Computed values

rev-vdW-DF2 predicts that *MoO(OH)Cl2 → *MoO2Cl2 + *H over Mo(111) has an oxygen-hydrogen distance in the activated complex (bond being broken) of 1.28 Å, a magnitude of the imaginary vibrational wavenumber at the saddle point, slab kept rigid of 1439 cm⁻¹, a transition-state net Bader charge of the adsorbate of -2.02 e and a zero-point energy correction to the forward activation energy of -0.16 eV.